Compound; Symmetry; System; Method; Result
Ir2Y; P6_3/mmc; Ta_Y, 8.33% Ta; LDA; density of states within about 0.4 eV of the Fermi level 0.677 states/eV per atom
RuTi2; Cmcm; -; PBEsol; density of states within about 0.4 eV of the Fermi level 0.791 states/eV per atom
In2PtY6; P-62m; Al_In, 1 in 6; HSE06; substitution energy 0.47 eV
(100)-oriented ordered Mg0.2Cd0.8O surface; I-4; 11.8 Å film; r²SCAN; electron affinity 5.53 eV